DFT (PBEsol) gives In2NP (Pmc2_1) a longest center-to-vertex distance in the In coordination polyhedron of 2.220 Å. DFT (PBE) gives In4NPAs2 (Pm) (+2.4% uniaxial strain along [010]) a longest center-to-vertex distance in the In coordination polyhedron of 2.651 Å and a mean transverse strain ε_trans of -0.631 %. DFT (PBE) predicts that YInSc2Al2N6 (C2) (+1.6% uniaxial strain along [010]) has a longest center-to-vertex distance in the In coordination polyhedron of 2.423 Å and a mean transverse strain ε_trans of -0.373 %. DFT (PBEsol) predicts that In3Ga intermetallic (Cmmm) (at 4 GPa) has a longest center-to-vertex distance in the In coordination polyhedron of 3.286 Å and a relative change in volume ΔV/V0 of -6.787 %. rev-vdW-DF2 predicts that indium(I) bromide (InBr) (Cmcm) (+1% uniaxial strain along [100]) has a longest center-to-vertex distance in the In coordination polyhedron of 3.874 Å and a mean transverse strain ε_trans of -0.392 %. r2SCAN+D3(BJ) gives In4S3Se3 (P2/m) (-3% biaxial strain in the (001) plane) a longest center-to-vertex distance in the In coordination polyhedron of 2.865 Å and a strain along the (001) plane normal of 2.253 %. DFT (PBEsol) gives ScInN2 (scandium indium nitride) (C2/m) (+1% biaxial strain in the (001) plane) a longest center-to-vertex distance in the In coordination polyhedron of 2.349 Å and a strain along the (001) plane normal of -0.605 %. rVV10 predicts that In2ClI (Amm2) (+1.2% biaxial strain in the (001) plane) has a longest center-to-vertex distance in the In coordination polyhedron of 3.782 Å and a strain along the (001) plane normal of -0.766 %.